First-principles data

Calculations on the oxygen interstitial (O_i) in the vicinity of the bixbyite In₂O₃(001)–amorphous Al₂O₃ interface (distance to interface 2 = 1.9 Å, in a-Al₂O₃, local coordination 2 Al + 1 In at q = +2, 4 Al at q = -2) with DFT-HSE06 (remark: one site in one model; the glass itself may hold the carrier; the defect moves or rebonds away from this site; its depth differs with its charge; a lower state of another sort isn't counted; this method missed its lab check) yield a +2/+1 thermodynamic transition level with respect to the VBM of bixbyite In₂O₃ of 0.48 eV, a transition level below conduction band of bixbyite In2O3 (+2/+1) of 2.12 eV, a thermodynamic charge-state transition energy (+2/+1) measured from the valence band top of amorphous Al₂O₃ of 0.09 eV and a CTL (+2/+1) depth below the a-Al₂O₃ CBM of 5.34 eV.